* 0.25 ML O(hcp)/Ru(0001)-(2×2), surface Ru atom (bonded to H, O and 9 Ru; 1.1 Å below the adsorbate-free surface's top heavy atom; one of 2 alike) beside reacted H2Se (split into HSe (on Ru) and H (on Ru)), surface coverage 0.99 nm⁻²: r2SCAN+rVV10 (remark: other products may be lower) d_Ru-H 1.85 angstrom, d_Ru-O 2.01 angstrom, shortest Ru–Ru bond length 2.55 angstrom, max. Ru-Ru bond distance 2.85 angstrom